First-principles data

Ga2SSe2 (Cc), neutral vacant Se site (site 1 of 2), pure-element reservoirs, 30-atom supercell by r²SCAN => formation energy E_f 2.89 eV
scandium sulfide Sc2S3, Bi substituting for S (3-fold site) in a sheet, 1 in every 21 substituted by LDA (remark: doubtful: it includes the strain energy of another functional's geometry) => substitution energy 3.98 eV
nickel copper germanide Ni2CuGe4 (R-3m) by BEEF-vdW (remark: doubtful: it includes the strain energy of another functional's geometry) => ΔEf -0.07 eV atom⁻¹
tantalum telluride Ta5Te2 (I4/mmm), freestanding sheet, N = 2 layers by rev-vdW-DF2 => density of states within about 0.2 eV of the Fermi energy 0.677 states/eV per atom
anti-NiAs-type NbN, Y substituting for Nb, 1 in every 18 substituted by PBEsol => density of states within about 0.4 eV of the Fermi energy 0.269 states/eV per atom
Mg2Cu3P (P63/mmc), (10-10) surface, 12.9 Å film by HISS => WF 3.71 eV
Ba-Mg-Sn-Bi compound Ba2Mg4Sn3Bi (P-4m2), neutral Bi-on-Ba antisite, pure-element reservoirs, 30-atom supercell by r²SCAN => formation energy E_f 3.32 eV
rubidium lithium chromium iodide Rb2LiCrI6 (P-3m1) by LDA => single-crystal elastic constant C44 -2.51 GPa
In2Ga3As2Sb3 (Imm2), (100) surface, 6.5 Å film by PET-OMAD-S+D3(BJ) (machine-learned potential) => E_surf 0.76 J m-2
Zr-Rh-In-Ga compound Zr4Rh4InGa3 (Imm2) by LDA (remark: doubtful: it includes the strain energy of another functional's geometry) => excess enthalpy over a mechanical mixture of P-6m2 ZrRhGa and P-6m2 ZrRhIn 8.220 meV per atom
Ce-Ni compound CeNi2 (Fd-3m) by LDA => density of states within about 0.4 eV of the Fermi energy 2.296 states/eV per atom
Mo-Cu-Al compound Mo2CuAl9 (P312), neutral vacant Mo site (next to 12 Al), supercell size: 36 atoms by r²SCAN => average outward movement of the atoms coordinating the defect site 0.021 Å, maximum host-atom displacement 0.087 Å